DFT results

Compound  Symmetry  Case  expt.  Functional  Remark  Result
CoNi2Pt2  R3m, no. 160  (11-20) face, film thickness 7.9 Å  -  MACE-MPA-0 (machine-learned potential)  -  γ_surf 2.1 J m-2
Mn2S4Ti  C2/m, no. 12  -  -  SevenNet-l3i5 (machine-learned potential)  -  minimum optical phonon frequency ω_min at the Γ point (imaginary modes negative) 122.2 cm-1
MgSe3TeZn3  R3m, no. 160  (11-20) face, film thickness 6.2 Å  -  HISS+SOC  -  conduction band minimum below the vacuum level 3.2 eV
Mg2La3Au3Sn  Amm2  -  -  PBEsol  -  minimum optical phonon frequency ω_min at the Γ point (imaginary modes negative) 58.63 cm-1
Ge3Ru4Ti  I4/mmm, no. 139  (100) face, film thickness 6.4 Å  -  HSE06  doubtful: it includes the strain energy of another functional's geometry  γ_surf 1.9 J m-2
In2Ga2S3Te  Pm  neutral Te-on-In antisite (6-fold site), 32-atom cell, from the pure elements  -  r²SCAN  -  E_form 2.2 eV
CoCrMn2  P4/mmm, no. 123  (110) face, film thickness 6.0 Å  -  PBEsol  doubtful  workfunction 4.9 eV
Cd4Se3Te  Cm, no. 8  -  -  LDA  doubtful: it includes the strain energy of another functional's geometry  formation enthalpy -0.5 eV/atom
AlMoN2  P3m1, no. 156  C(N) (next to 3 Al and 1 Mo), x_C = 12.5%  -  r²SCAN  -  N(E) within ~0.4 eV of E_F 0.553 states/eV per atom
GeNiO3  R-3, no. 148  (0001) face, film thickness 4.5 Å  -  LDA+U+SOC  doubtful: it includes the strain energy of another functional's geometry  γ_surf 1.1 J m-2
Ge2SbSr5  Fmmm, no. 69  neutral Sb(Ge), vs. pure elements, 32 atoms/cell  -  PET-OMat-S (machine-learned potential)  -  E_form -0.5 eV
CGaMnTi  P6_3mc, no. 186  neutral Ga(i), supercell size: 32 atoms  -  HSE06  -  N(E) within ~0.4 eV of E_F 0.350 states/eV per atom; spin polarisation near the Fermi level 29.91 %; largest on-site spin moment 2.823 μB
Ti2Pd2Sn  R-3m  -  -  PET-OMat-S (machine-learned potential)  -  second-order elastic constant C11 212.4 GPa; second-order elastic constant C12 108.9 GPa; second-order elastic constant C13 87.03 GPa; second-order elastic constant C33 215.5 GPa; second-order elastic constant C44 29.00 GPa
MnFeS2  P-4m2  sheet, 4 layers  -  HSE06+D3(BJ)  -  N(E) within ~0.2 eV of E_F 0.331 states/eV per atom; spin polarisation near the Fermi level 98.39 %; largest on-site spin moment 3.924 μB
MoSi2  Pnma  (001) surface, 4.2 Å film  MoSi2 (I4/mmm): work function = 4.73 eV  BLYP  -  workfunction 3.5 eV
CuGdO2  R-3m, no. 166  -  -  PBEsol+SOC  -  largest on-site spin moment 6.717 μB; highest atom-resolved orbital moment m_L in absolute value 0.025 μB